Na15Mg4Al7Sn4O30 [C2, No. 5] was studied in r2SCAN meta-GGA, where its density equals 4.22 g/cm³, its energy above competing phases equals 39 meV/atom and its cohesive energy equals 4.88 eV/atom.

Within r2SCAN+rVV10, Tl4PbTe3 [I4/mcm, No. 140] is found to have a density of 9.05 g/cm³, an energy above competing phases of -15 meV/atom and a cohesive energy of 2.90 eV/atom. Measurements on it find a density of 9.07 g/cm³ (tetragonal, experimental density).

Within r2SCAN meta-GGA, Sc6Al4N3 [P4/mmm, No. 123] is found to have a density of 3.48 g/cm³, an energy above competing phases of 69 meV/atom, a cohesive energy of 5.29 eV/atom and a states at Fermi level of 0.28 per eV per atom.

BaFe2As2 [I4/mmm, No. 139] was studied in r2SCAN meta-GGA, where its density equals 6.15 g/cm³, its energy above competing phases equals -90 meV/atom, its cohesive energy equals 4.11 eV/atom and its states at Fermi level equals 0.09 per eV per atom.

Within r2SCAN meta-GGA, Ti10ON10 [P4/mmm, No. 123] is found to have a density of 4.74 g/cm³, a cohesive energy of 6.58 eV/atom and a states at Fermi level of 0.289 per eV per atom.

Within r2SCAN+U, Ba3ScTi2O9 [Cmcm, No. 63] is found to have a density of 5.50 g/cm³ and an energy above competing phases of 15 meV/atom.

Within r2SCAN+rVV10, CsNi6In4Sb4 [P6/mmm, No. 191] is found to have a density of 7.25 g/cm³, an energy above competing phases of 15 meV/atom, a cohesive energy of 3.77 eV/atom and a states at Fermi level of 0.56 per eV per atom.

Within r2SCAN meta-GGA, MoIrPt2 [C2/m, No. 12] is found to have a density of 18.90 g/cm³, an energy above competing phases of 45 meV/atom, a cohesive energy of 6.32 eV/atom and a states at Fermi level of 0.58 per eV per atom.

HfV2O4(OH)2 [Pnma] was studied in r2SCAN+U, where its density equals 5.60 g/cm³.

Within r2SCAN+rVV10, MgC2 [P42/mnm, No. 136] is found to have a density of 2.12 g/cm³, an energy above competing phases of 313 meV/atom and a cohesive energy of 5.43 eV/atom. When it is measured, the density is 2.07 g/cm³ (tetragonal).

Bi2NiO4 [P4/ncc, No. 130] was studied in r2SCAN+U, where its density equals 8.78 g/cm³ and its energy above competing phases equals 72 meV/atom.

Within r2SCAN+rVV10, Cu2HfI6 [P-3, No. 147] is found to have a density of 5.83 g/cm³, an energy above competing phases of 52 meV/atom and a cohesive energy of 3.23 eV/atom.